Computed values

* gaseous RhCp(PMe3), name: (cyclopentadienyl)(trimethylphosphine)rhodium: ωB97X-D3(BJ) (remark: a ground state's spin is unsure) E_ZPE 5.425 eV
* bare AlN(10-10), band of the Al-O stretch of O bonded to Al and Mo (mixed with the Mo-O stretch of O bonded to Al and Mo; motion of the slab's own bonds; one mode per cell) at the reacting site after the step MoO2Cl2 → MoO2Cl* + Cl*, 0.9 nm² per periodic cell: rev-vdW-DF2 (remark: the product may have lower forms) band position (harmonic approximation) 647 cm⁻¹